DFT results

1. *SiHCl₃ → *SiHCl₂ + *Cl over Rh(100): optB88-vdW//rev-vdW-DF2 (remark: not checked against measurements) reaction energy (each species adsorbed separately) -1.89 eV
2. surface reaction of acac ligands with adsorbed NH₃ to adsorbed Hacac and NH₂ on Ir(100), Hacac: acetylacetone (enol), acac: acetylacetonate: rev-vdW-DF2 (remark: not checked against measurements) reaction energy (each species adsorbed separately) -0.23 eV
3. Ge(001)-(2×1):H surface, apart from the reacting sites, reaction SnH3* + H* → SnH2* + H2(g) (elimination from an adsorbed fragment; the group's H leaves with the other site's H) at the two atoms of one dimer (Ge-SnH3 and Ge-H), 2.56 nm² slab cell: RPBE//r2SCAN+rVV10 (remark: not checked against measurements; the path's product lies well above the lowest) reaction energy (to the separated products) 1.31 eV, reaction energy (to the adsorbed products, before desorption) 1.25 eV, desorption energy of the gaseous product 0.06 eV
4. reaction Cu(CF3C(O)CC(CF3)O)(cod)* → Cu(cod)* + CF3C(O)CC(CF3)O* on Al/Cu-terminated η2-CuAl(001) (axes b < c < a), cod: 1,5-cyclooctadiene: rev-vdW-DF2 (remark: this method puts whole depositions too far uphill) reaction energy (each species adsorbed separately) -0.89 eV